Computed values

MoPt2-type Pt$_2$V (space group Immm, No. 71); r²SCAN; calculated density 16.78 g/cc; ΔE vs. competing phases -40 meV atom⁻¹; Fermi-level density of states 0.54 per eV per atom
La$_3$SbO$_7$ (space group Cmcm, No. 63); r²SCAN; net spin moment 0.00 μB/atom
Sn$_2$LiTe$_3$ (space group P4/mmm, No. 123), (210) face; r2SCAN+rVV10; surface formation energy 0.36 J m⁻²
In$_2$C$_3$O$_9$ (space group R32, No. 155); r²SCAN; net spin moment 0.00 μB/atom
Ag3ScSb2S6 (space group R3); r2SCAN+rVV10; K$_0$ 31 GPa
Han purple (BaCuSi$_2$O$_6$) (space group I4/mmm, No. 139); r²SCAN; net spin moment 0.00 μB/atom
In$_2$Se$_2$S (space group I4$_1$/amd, No. 141); r2SCAN+rVV10; volume per atom 26.6 Å3/atom
CdMg$_3$S$_4$ (space group I4/mmm, No. 139); r2SCAN+rVV10; net spin moment 0.00 μB/atom
cesium hafnium iodide (space group Fm$\bar{3}$m, No. 225), (111) face, against: water; band alignment in G0W0 (on r2SCAN's bands) (remark: about 0.5 eV more on a face of like energy); depth of the G₀W₀ valence band maximum below the water oxidation level at pH 7 1.81 eV
HfGaSe$_3$ (space group R3m, No. 160); r2SCAN+rVV10; net spin moment 0.00 μB/atom
Zn$_4$Sb$_2$O$_9$ (space group P$\bar{3}$c1, No. 165); the study of doping limits (r2SCAN, against HSE06's band edges); p-type doping limit relative to the valence band maximum 1.72 eV; n-type doping limit (E$_{CBM}$ − E$_F$) -0.50 eV
Ni$_4$SmLa$_3$ (space group Pm, No. 6); r²SCAN; calculated density 7.53 g/cc; ΔE vs. competing phases 11 meV atom⁻¹; Fermi-level density of states 0.72 per eV per atom
La$_2$CsTe$_2$F$_3$ (space group R$\bar{3}$m, No. 166); r²SCAN; volume per atom 26.2 Å3/atom
Al$_8$Hg$_6$PbTe$_{20}$ (space group I$\bar{4}$, No. 82); r²SCAN; calculated density 5.89 g/cc; ΔE vs. competing phases 31 meV atom⁻¹; E$_{coh}$ per atom 2.68 eV per atom
ThRbS$_2$ (space group R$\bar{3}$m, No. 166); r²SCAN; K$_0$ 49 GPa
ThZrAs2 (space group R-3m); r²SCAN; enthalpy of formation -1.43 eV per atom
SnZrK$_2$Te$_4$ (space group Pbcm, No. 57); r2SCAN+rVV10; enthalpy of formation -1.00 eV per atom
AlCoAcLaO$_6$ (space group R3, No. 146), (01$\bar{1}$5) face, ISPIN = 1; r²SCAN (remark: may be polar); surface formation energy 1.73 J m⁻²
LiGaAl2O2N2 (space group Pmc21); a calculation of effective masses (r2SCAN on HSE06's structure, without spin-orbit coupling); electron DOS mass 0.35 m_e; hole density-of-states effective mass 2.34 m_e; avg. m$_h$* 1.04 m_e; closest approach in energy of the next band to the lowest conduction band in the vicinity of the CBM 1.53 eV; minimum directional electron effective mass 0.34 m_e; maximum directional electron effective mass 0.41 m_e
AlCuP$_4$ (space group P4$_1$, No. 76); HSE; calculated E$_g$ 1.59 eV
Na6SeS5 (space group P321); the study of doping limits (r2SCAN+rVV10, against HSE06's band edges); p-type doping limit relative to the valence band maximum -0.55 eV
AlGaZnCdSbAsS$_2$ (space group P2$_1$, No. 4), (100) face; r²SCAN; surface formation energy 0.34 J m⁻²
GaMgSbTe (space group R3m, No. 160); r2SCAN+rVV10; net spin moment 0.00 μB/atom
Ga32As7P24N (space group P-43m); r2SCANh; enthalpy of formation -0.51 eV per atom